| Formula | Symmetry | System | Method | Remark | Result |
|---|---|---|---|---|---|
| LaTa3O9 | Pnma | Ti on Ta's site, site 4a at 0 0 0 | r2SCAN with HSE06 band edges | further charges may be stable | trap level Et − Ev (-/2-) 3.97 eV; trap depth Ec − Et (-/2-) 0.33 eV |
| YDS | P21/m | H_i | DD-RSH-CAM | - | trap level Et − Ev (+/-) 5.75 eV; trap depth Ec − Et (+/-) 3.31 eV |
| Mg2PdF8 | C2/m | (021) surface, ending in F over MgF2, from the bulk band edges | DFT-HSE06 | - | EA 7.14 eV |
| ZnSn2O5 | Cmcm | (110) surface, ending in 2 O over O | DFT-r2SCAN | - | surface formation energy 0.89 J/m² |
| BaMnB2O5 | P21/c | (11-1) surface, ending in half a plane of Ba over O | r2SCAN+U | - | μ_loc (topmost Mn atoms) 4.03 Bohr magnetons |
| yttrium tritelluride | Cmcm | V_Y⁰, Y-rich conditions | r2SCAN+rVV10 | - | ΔEf 6.23 eV |
| Ca3Ga2P4 | C2/c | La_Ca, at (0.12, 0.37, 0.98), Wyckoff 8f | r2SCAN with HSE06 band edges | - | no. of unpaired e⁻ (charge +1) 0.00; no. of unpaired e⁻ (charge 0) 1 |
| ordered BeTe0.75Se0.25 | P-4m2 | V_Be, 2g (0, 0.5, 0.61) | r2SCAN with HSE06 band edges | further charges may be stable | trap level Et − Ev (-/2-) 1.00 eV; trap depth Ec − Et (-/2-) 1.63 eV |